Simulation summary

GeN4P4Si5 [#6] by PBE → mean N–neighbor distance (3 nearest neighbors) 1.817 Å, mean P–neighbor distance (3 nearest neighbors) 2.262 Å